p(2×2)-reconstructed clean Si(100) with buckled dimers, recoil ejection of Si from the surface, kick along the outward normal to the Si atom, which has 4 Si-Si bonds to the surface and lies 1.46 Å below the highest atom, 1.18 nm² cell at 0 K by r2SCAN meta-GGA (remark: this method missed its lab check on differences between elements' cohesive energies) => frozen-atom removal energy (to take neutral Si far away with every atom frozen) 8.08 eV